Simulation summary

TlCdAsBr6 (P312); r2SCAN+SOC (remark: doubtful); mean electron effective mass 0.98 electron masses
Ge5S2Se2Te (R3m); r2SCAN; mean electron effective mass 0.26 electron masses
Ag3Sc2AlO6 (C2/m); PBEsol; mean electron effective mass 0.55 electron masses
FrAgSnCl2F4 (C2); HSE06; mean electron effective mass 0.58 electron masses
LiCuGa2Se4 (I-42m); HSE06; mean electron effective mass 0.16 electron masses
RbGaSbH (P3m1); PBEsol; mean electron effective mass 0.06 electron masses
K2Rb2CdP2 (R3m); PBEsol; mean electron effective mass 0.26 electron masses
ScInCrF6 (C2); r2SCAN+rVV10 (remark: doubtful); mean electron effective mass 3.23 electron masses